r2SCAN meta-GGA gives CaZn9O10 (Cm) a ΔEf of -1.77 eV atom⁻¹. r²SCAN+rVV10 gives YbMg4Te5 (I-4) a ΔEf of -1.10 eV atom⁻¹. r²SCAN+rVV10 gives Bi2GeTe4 (R-3m) a ΔEf of -0.20 eV atom⁻¹. Experimentally, it has a formation enthalpy of -149.8 kJ/mol (298 K, EMF). DFT (PBE) gives alpha2-trititanium aluminide a ΔEf of -0.28 eV atom⁻¹. In the lab, Ti3Al (P63/mmc) shows a formation enthalpy of -100.4 kJ/mol (300 K). r²SCAN+rVV10 gives ordered ZnTe0.25S0.75 (I-42m) a ΔEf of -0.82 eV atom⁻¹. r2SCAN meta-GGA gives B2 NiZn a ΔEf of -0.24 eV atom⁻¹. r2SCAN meta-GGA predicts that Pr3Ru3I (R-3m) has a ΔEf of -0.50 eV atom⁻¹. r²SCAN+rVV10 gives ScSi2O5(OH) (P-1) a ΔEf of -2.96 eV atom⁻¹. r²SCAN+U predicts that Ca2CoFeO5 (Ima2) has a ΔEf of -2.29 eV atom⁻¹. r²SCAN+rVV10 predicts that PbLu2Se4 (P2/m) has a ΔEf of -1.66 eV atom⁻¹. PBE0 gives RbKMgF4 (I4mm) a ΔEf of -3.24 eV atom⁻¹. r2SCAN meta-GGA gives Cs2RbHgF6 (Fm-3m) a ΔEf of -2.33 eV atom⁻¹.